Simulation summary

## WSeS on HfS2
r2SCAN+rVV10 with HSE06 band edges results
remark: this method failed a lab check: barrier for holes
band offset VBM(HfS2) − VBM(WSeS): -0.965 eV

## 2D heterostructure SnSe2/Bi2Te3
r2SCAN+rVV10 with HSE06 band edges results
remark: this method failed a lab check: barrier for holes
band offset VBM(Bi2Te3) − VBM(SnSe2): 0.772 eV